Calculated properties

| crystal | symmetry | system | method | remark | result |
|---|---|---|---|---|---|
| BaPb3Cu4Te8 | I4mm, tetragonal | - | OFR2 | - | density of states within about 0.4 eV of the Fermi level 0.212 states/eV per atom |
| (11-20) Mo4GaGeC2 surface | P-6m2, hexagonal | 7.7 Å slab | DFT-PBEsol | - | work function 4.33 eV |
| In6P2As3Sb | P-4m2, tetragonal | neutral In antisite on the As site (site 2 of 2), supercell size: 24 atoms | TPSSh | doubtful: a hybrid seldom loses a moment, so this one has probably kept a false state from its start | calculated gap between filled and empty levels 0.000 eV; net spin moment of the cell 0.000 μB; largest spin moment on one atom 0.000 μB |
| Ba8RhAu4 | R-3m, rhombohedral | neutral Au vacancy (site 1 of 2), supercell size: 26 atoms | rev-vdW-DF2 | - | density of states within about 0.4 eV of the Fermi level 0.690 states/eV per atom |
| RuSn2 | I4/mcm, tetragonal | Ru-site Pt, 1/8 substitution | DFT (LDA) | - | density of states within about 0.4 eV of the Fermi level 0.585 states/eV per atom |
| Ti3Te | P1, triclinic | Te-site Se, 1/8 substitution | DFT-PBEsol | doubtful: it relaxed to a cell whose proportions differ from the given one's by over 8% | substitution energy -0.99 eV |
| (110) MgRuNiGa surface | F-43m, cubic | 6.3 Å slab | DFT-r2SCAN | - | density of states within about 0.2 eV of the Fermi level 0.786 states/eV per atom |
| (010) BeCdSe2 surface | Pmc21, orthorhombic | 7.0 Å slab | SCAN+rVV10 | - | electron affinity 3.45 eV |
| Co6BPb2 | Fm-3m | - | DFT (LDA) | - | density of states within about 0.4 eV of the Fermi level 1.504 states/eV per atom; spin polarisation near the Fermi level -44.52 %; largest spin moment on one atom 0.568 μB |
| (100) Ni6SnTe2 surface | I4mm, tetragonal | 3.7 Å slab | r2SCAN+SOC | - | work function 4.52 eV |
| VCo8 | I4/mmm, tetragonal | neutral Co vacancy (next to 11 Co and 1 V), 27-site supercell, μ_V at the V-rich limit | DFT-r2SCAN | doubtful | formation energy 1.76 eV |
| CuNi2GeO6 | R3, rhombohedral | - | PBEsol+DMFT | - | largest lasting moment of a d shell in the paramagnet 1.766 μB; largest instantaneous moment of a d shell 1.846 μB |
| Nd2BiSb3O8I2 | I4mm, tetragonal | - | DFT-HSE06 | - | largest spin moment on one atom 2.829 μB |
| Ge2O3 | R-3 | sheet, 1 layer | r2SCAN+rVV10 | - | electron affinity 1.95 eV |
| (010) ScIn2N3 surface | Immm, orthorhombic | 4.6 Å slab | HSEsol | - | calculated band gap 1.48 eV |
| (100) Ag2Al2SSe3 surface | C2, monoclinic | 10.8 Å slab | SCAN | - | ionization energy 6.49 eV |